optB88-vdW predicts that W₂RhNi (Pmm2, orthorhombic) has a volume of 14.3 Å³/atom.

DFT-PBEsol gives TaIrCoAl (R3m, rhombohedral) a volume of 14.1 Å³/atom.

optB88-vdW predicts that Ti₃Rh₂CoAl₃ (P-62m, hexagonal) has a volume of 14.7 Å³/atom.

DFT (r2SCAN) gives TiV₅C₄N₂ (C2, monoclinic) a volume of 9.0 Å³/atom.